{"formula": "nitrogen on oxygen's site with extra hydrogen near the interface of amorphous SiO2 on amorphous InGaZnO4, model 2", "case": "z = 1.5 Å into amorphous InGaZnO4, with z = 0 at interface 1", "xc": "HSE06", "remark": "one site in one model; the passivant doesn't stay bonded at the defect; a nearby site is lower; a lower state of another sort isn't counted; includes a wider rearrangement of the stack; an unsure charge correction; its depth differs with its charge; this method missed its lab check", "transition level above valence band of amorphous InGaZnO4 (+4/0) [eV]": 1.48}
{"formula": "oxygen vacancy with 2 incorporated chlorine atoms near the interface of amorphous Al2O3 on amorphous InGaZnO4", "case": "z = 0.2 Å into amorphous InGaZnO4, with z = 0 at interface 1", "xc": "HISS", "remark": "one site in one model; a metastable level in HSE06; the glass itself may hold the carrier; the same calculation in HSE06 missed its lab check", "transition level above valence band of amorphous InGaZnO4 (+2/+1) [eV]": 2.57}